compound & space group & case & theory & theoretical energy band gap [eV] & expt. \\
\hline
InH₂F & P4/mmm & - & SCAN & 0.0 & - \\
SrLuCuS₃ & Cmcm & - & revPBE & 1.4 & - \\
Al2B4N5P & Cm & +0.8% biaxial strain in the (001) plane & rev-vdW-DF2 & 1.1 & - \\
GeSi₄C₅ & R3m & - & GFN1-xTB (tight binding) & 2.5 & - \\
Mn₂FeCo & P4/mmm & - & DFT (PBE) & 0.0 & - \\
NaInI₄ & - & atomically thin sheet & PBE0@PBE & 3.1 & - \\
dolomite-type CaB₂SnO₆ & - & pressurized to 16 GPa & HSE06@PBE & 6.5 & - \\
InGaAl₄P₆ & C222 & uniaxial strain ∥ [010]: +1.5%, transverse dimensions constant & HSE06@PBE & 2.3 & - \\
CdSnAs₂ & R3̄m & - & PBE+D3(BJ) & 0.0 & CdSnAs2 (chalcopyrite, I-42d): band gap 0.26 eV \\
SrPbNd₄O₈ & Amm2 & ε_biax = +3% in the (010) plane, all other strains zero & DFT (PBE) & 0.6 & - \\
SnO2 & P3121 & - & DFT (PBEsol) & 1.7 & SnO2 (P42/mnm): band gap 3.5 eV (n-type electrode) \\
NiVAsO₆ & Cc & - & r²SCAN+rVV10 & 1.9 & - \\
PbHfCl6 & Pmma & - & DFT-LDA & 0.0 & - \\
wurtzite AlN & P63mc & -2.4% uniaxial strain along [11-20] & GW (G₀W₀@PBE) & 6.0 & unstrained AlN (adamantine, P63mc): band gap 6.2 eV (300 K) \\
AgInClBr & Amm2 & -1% uniaxial strain along [100] & rev-vdW-DF2 & 1.0 & - \\
SbMnO₃ & P6₃/mmc & - & DFT-LDA & 0.0 & - \\